crystal  space group  case  theory  remark  result
Y2Mo2O7  Fd-3m  +1.6% uniaxial strain along [001]  optPBE-vdW  -  mean density of states in a window of roughly ±0.4 eV centred on EF 0.294 states/eV per atom; DOS spin polarization near EF 88.84 %; maximum local spin moment 1.705 Bohr magnetons
K4IrS4  C2/m, #12  -  DFT (PBEsol)  not the ground state  ρ 3.139 g/cm3; mean nearest-neighbor separation 2.677 Å; lattice parameter a 9.939 Å; unit cell dimension b 7.406 Å; c-axis lattice parameter 6.943 Å; conventional unit-cell parameter β 99.25 degrees
K3Ca2F7  I4/mmm, #139  -  DFT (PBEsol)  doubtful  hole conductivity effective mass (directional harmonic mean) 5.553 m₀
TiHf3S6Se2  R-3m, #166  -  DFT (PBEsol)  -  reflectance (589 nm) 45.30 %; optical constant n at 589 nm 3.037; imaginary refractive index (589 nm) 2.432; optical constant n at 193 nm 1.933; imaginary refractive index (193 nm) 1.754